trigonal AgCl₆KSn (P312); GGA-PBEsol; shear modulus (Hill average) 4.80 GPa; Young's modulus (Hill average) 12.99 GPa; elastic constant C11 29.69 GPa; elastic constant C12 19.31 GPa; elastic constant C13 9.96 GPa
tetragonal Cs₄HITe (I4mm); PET-MAD-S 1.6+D3(BJ) (machine-learned potential); shear modulus (Hill average) 5.39 GPa; Young's modulus (Hill average) 13.99 GPa; elastic constant C11 19.56 GPa; elastic constant C12 4.35 GPa; elastic constant C13 9.06 GPa; elastic constant C33 20.67 GPa